Simulation summary

We ran vdW-DF-cx on monoclinic La4AsPBr4 [C2/m] and found that its DOS within ~0.4 eV of EF is 0.322 states/eV per atom and its formation energy referenced to the P-3m1 phases of La2PBr2 and La2AsBr2 is 0.757 meV atom⁻¹.
We ran HSE12s on tetragonal Ga5AlCo4Ir2 [I4/mmm] and found that its DOS within ~0.4 eV of EF is 0.278 states/eV per atom, its spin polarization around the Fermi energy is -39.36 % and its largest on-site spin moment is 1.855 μ_B.
We ran LDA on trigonal SnSi3 [P3m1] and found that its DOS within ~0.4 eV of EF is 0.122 states/eV per atom.
We ran HSE12s on cubic AlFe2Si [Fm-3m] and found that its DOS within ~0.4 eV of EF is 0.273 states/eV per atom.